Calculated properties

We ran ωB97X-D3(BJ) on the exchange reaction MoH(O)2Br(g) + AlH3(g) → MoH2(O)2(g) + AlH2Br(g) and found that its Mo-H distance (new bond, first product) is 1.72 Å, its first-product Mayer bond order for the newly created Mo–H bond is 0.94, its Hirshfeld charge q(Mo) in the first product is 0.86 e, its Al–Br internuclear separation for the new bond in the second-listed product is 2.25 Å, its Mayer bond index for the Al-Br bond formed in the second product is 1.18 and its Hirshfeld charge of the aluminum atom in the second product is 0.49 e.